Compound & Space group & Method & Result \\
\hline
Cu$_{3}$Ni$_{2}$Ti$_{3}$ & P$\bar{6}$2m, hexagonal & r2SCAN meta-GGA & electrons per atom (filled shells, Ti 3d) 3.0; band centre from the Fermi level (filled shells, Ti 3d) -2.26 eV; electrons per atom (filled shells, Ni 3d) 8.8; band centre from the Fermi level (filled shells, Ni 3d) -2.85 eV; electrons per atom (filled shells, Cu 3d) 9.7; band centre from the Fermi level (filled shells, Cu 3d) -3.29 eV \\
Cu$_{2}$GaNi$_{2}$ & C2/m, monoclinic & r2SCAN meta-GGA & electrons per atom (filled shells, Ga 4p) 2.7; band centre from the Fermi level (filled shells, Ga 4p) -4.26 eV \\